{"compound": "Al₂Sr₃As₄", "space_group": "C2/c", "method": "derived from AMSET without the carriers' screening of phonons (r²SCAN's bands fitted to HSE06's, with spin-orbit coupling), and from the phonons' Boltzmann equation (r²SCAN+rVV10)", "ZT_max (n-type, T = 600 K, κph scaled from 300 K)": 0.374}
{"compound": "Sc₅GeS₅", "space_group": "C2/m", "method": "r2SCAN meta-GGA", "phonon-limited resistivity at 300 K along the most conductive direction (r2SCAN, with any spin-orbit correction) [uOhm cm]": 23.55}
{"compound": "ScFeCo2", "space_group": "R-3m", "system": "(11-26) surface", "method": "r2SCAN meta-GGA", "surface energy γ [J/m2]": 2.20}
{"compound": "Pt₄NdSr", "space_group": "F-43m", "method": "r2SCAN meta-GGA", "mean atomic volume [Å³ per atom]": 19.6}
{"compound": "Ba2InSbSe5", "space_group": "Cmc21", "method": "r²SCAN+rVV10 with independent particles and HSE06's gap, where absorption reaches 1 per μm", "remark": "by direct transitions alone, 0.73 eV above the indirect gap", "absorption onset (α = 1 μm⁻¹) [eV]": 2.21}
{"compound": "BaSb₂O₇B₂", "space_group": "P2₁/m", "system": "no spin", "method": "r2SCAN meta-GGA", "heat of formation [eV atom⁻¹]": -2.24}
{"compound": "K2MnCr2Se6", "space_group": "C2/m", "method": "r2SCAN meta-GGA", "bulk modulus B [GPa]": 39}
{"compound": "CaSc4O6", "space_group": "Cmcm", "method": "r2SCAN meta-GGA", "ρ [g/cc]": 4.11, "E_compound − E_competing phases [meV per atom]": 50, "atomization energy per atom [eV atom⁻¹]": 6.67, "density of states at the Fermi level [per eV per atom]": 0.32}